Simulation summary

## α-In2Se3-type AlInSeTe2 monolayer, atomic planes Te/Al/Se/In/Te from bottom to top, the polar form is the one with its fourfold metal below, uniform polarization reversal at fixed lattice, starting with the fourfold metal below and sixfold above, s is the path length over all atoms
r2SCAN+rVV10 results
remark: not checked against measurements
electrostatic potential offset of the upper vacuum from the lower vacuum at path coordinate s = 0.36 Å: -1.12 V
electrostatic potential offset of the upper vacuum from the lower vacuum at path coordinate s = 0.7 Å: -1.02 V
electrostatic potential offset of the upper vacuum from the lower vacuum at path coordinate s = 1.05 Å: -0.86 V
electrostatic potential offset of the upper vacuum from the lower vacuum at path coordinate s = 1.4 Å: -0.66 V
electrostatic potential offset of the upper vacuum from the lower vacuum at path coordinate s = 1.74 Å: -0.45 V
electrostatic potential offset of the upper vacuum from the lower vacuum at path coordinate s = 2.1 Å: -0.23 V